First-principles data

According to HSE06-D3(BJ)//r²SCAN+rVV10, tris(dimethylamino)(methyl)silane adsorbed on a-SiO₂ (4.1 OH/nm²) (in-plane cell area 1.45 nm²) (remark: not checked against measurements; one patch of a glass that a learned potential made; the slab has a lower form) has an adsorption energy for molecular (undissociated) adsorption, negative if favorable of -1.28 eV.

According to ωB97M-V//ωB97X-D3(BJ), gaseous SnCl2(NMe3) (name: dichloro(trimethylamine)tin) (remark: not checked against measurements) has a first vertical ionization energy of 8.82 eV, an ionization energy (adiabatic) of 8.35 eV, an adiabatic electron affinity (anion is a weakly bound complex of fragments) of 0.67 eV and an anion vertical detachment energy (anion consists of loosely bound fragments) of 1.91 eV.

At the HSE06 ΔSCF on r²SCAN+rVV10 geometries level, a Cl atom (in Cl3Ti; bonded to Ti, and to Ga of the surface) of the adsorbed product of the step O-H* + TiCl4 → O-TiCl3* + HCl on a-InGaZnO₄ (6.9 OH/nm²) (0.86 nm⁻² coverage) (remark: not checked against measurements; one small patch, and a learned potential made the glass; the surface is metastable, as it has a lower form; the product may have lower forms) shows a ΔBE(Cl 2p3/2) vs. Cl bonded to Ti in TiCl₄(g) of -1.85 eV.

At the r²SCAN+rVV10 + harmonic transition-state theory on rescaled r²SCAN geometries and vibrations level, diffusion of interstitial He in CuAl₂ (copper dialuminide) in I4/mcm (least favorable direction for diffusion, contained in the (001) plane) (remark: not checked against measurements; most of the impurity would be trapped at vacancies, so a measured diffusivity would be lower) shows a log10 of the diffusion coefficient in m²/s at 100 °C of -21.7, a log10 of the diffusion coefficient in m²/s at 400 °C of -14.8, a log10 of the diffusion coefficient in m²/s at 800 °C of -11.5, an Arrhenius activation energy Ea of diffusion at 400 °C of 1.16 eV and a log10 of the diffusion pre-exponential factor D0 (m²/s) at 400 °C of -6.1.

According to PBE0-D3(BJ)//ωB97X-D3(BJ), the gas-phase dissociative electron attachment e⁻ + MgMe(NH2) → Mg(NH2) + CH3⁻ (remark: not checked against measurements) has a 0 K thermochemical threshold energy of 2.67 eV.

At the RPBE//rev-vdW-DF2 level, the decomposition of adsorbed SiH₂CH₃ to adsorbed SiHCH₃ and adsorbed H on the silicon-terminated (101̄1) face of hexagonal MoSi₂ (remark: not checked against measurements) shows an energy change of the surface reaction, each species adsorbed on its own of -0.42 eV.

At the ωB97M-V//ωB97X-D3(BJ) level, the gas-phase ion-pair formation e⁻ + TeMeCl → TeCl⁻ + CH3⁺ + e⁻ (remark: not checked against measurements) shows a 0 K thermochemical threshold energy of 9.65 eV.

At the r2SCAN level, La on Y's site in YAl3N4 in Cm (an ordered alloy) shows a number of unpaired spins in charge state +1 of 1 and a number of unpaired spins in charge state 0 of 0.0.